HSE06 on r²SCAN geometries gives an O atom (bonded to 1 In, 1 Ga and 1 Zn; 3.73 Å from the defect) at an O vacancy (charge +2; the missing O was bonded to 1 Ga and 2 Zn; nearest metals Zn at 2.0 Å, Zn at 2.0 Å, Ga at 2.6 Å, Ga at 2.9 Å and In at 3.7 Å) in amorphous form of InGaZnO4 (remark: such values missed their lab check; a learned potential made the glass; includes a lasting rearrangement of the glass) a NQCC C_Q for ¹⁷O of 5.26 MHz.